Simulation summary

Q: What does mBEEF give for the (101) surface of CaTi2Ir3 [P4/mmm] (8.7 Å film)?
A: The work function is 3.67 eV.